First-principles data

Ti3InC [#65], lattice parameters set to Ti3InN values; MVS; DOS within ~0.2 eV of EF 0.512 states/eV per atom
RaAu2I6 [I4/mmm]; DFT (PBEsol); DOS within ~0.2 eV of EF 0.386 states/eV per atom; Voigt–Reuss–Hill shear modulus 9.05 GPa; Hill-averaged Young's modulus 24.74 GPa; Poisson's ratio (Hill) 0.368; aggregate compressional wave velocity VP 2.488 km/s; S-wave velocity of the polycrystalline material 1.138 km/s
BaInGa3 [I-4m2]; rev-vdW-DF2; DOS within ~0.2 eV of EF 0.261 states/eV per atom
Ti2Ru3PtAl2 [P4/mmm]; HSE12s+SOC; DOS within ~0.2 eV of EF 0.152 states/eV per atom
ZrMnPt [#129]; MS1 (remark: not the ground state); DOS within ~0.2 eV of EF 0.722 states/eV per atom; spin polarisation near the Fermi level -42.11 %; maximum atom-resolved spin moment 4.088 μ_B
Ta2GeSi3 [#8]; TM; DOS within ~0.2 eV of EF 0.274 states/eV per atom
La3AlS [Pm-3m], on the lattice of La3ScS; DFT (PBEsol); DOS within ~0.2 eV of EF 0.650 states/eV per atom
Ga2AlP2As [P-3m1], at 6 GPa; HSE03; DOS within ~0.2 eV of EF 0.287 states/eV per atom
YScSe2 [#160]; r2SCAN meta-GGA; DOS within ~0.2 eV of EF 0.297 states/eV per atom; average band velocity magnitude at EF 2.871 10⁵ m/s; ħω_p (directional average) 1.740 eV; ωp (basal plane) 1.852 eV; direction-averaged ρλ 51.91 10⁻¹⁶ Ω m²; ρλ figure of merit for basal-plane transport 46.72 10⁻¹⁶ Ω m²
Cu3InC [Pm-3m], on the lattice of Ni3InC; vdW-DF3-opt2; DOS within ~0.2 eV of EF 0.275 states/eV per atom
Pd4CuIn3 [#123], lattice parameters set to Pd4CuAl3 values; r2SCAN meta-GGA; DOS within ~0.2 eV of EF 0.288 states/eV per atom
SrMnCoP2 [I-4m2]; DFT (PBEsol); DOS within ~0.2 eV of EF 0.500 states/eV per atom; Voigt–Reuss–Hill shear modulus 62.85 GPa; Hill-averaged Young's modulus 154.7 GPa; elastic constant C11 233.7 GPa; elastic constant C12 70.08 GPa; elastic constant C13 63.42 GPa
ZrNi2P2 [#139]; HSE06 hybrid DFT; DOS within ~0.2 eV of EF 0.175 states/eV per atom
ZrPd3B [#221]; HSE06 hybrid DFT; DOS within ~0.2 eV of EF 0.626 states/eV per atom; elastic constant C11 281.1 GPa; elastic constant C12 135.3 GPa; elastic constant C44 -5.67 GPa
HfNb2C2 [#166]; rVV10; DOS within ~0.2 eV of EF 0.283 states/eV per atom
LaAg2Si2 [#139]; DFT (PBEsol); DOS within ~0.2 eV of EF 0.260 states/eV per atom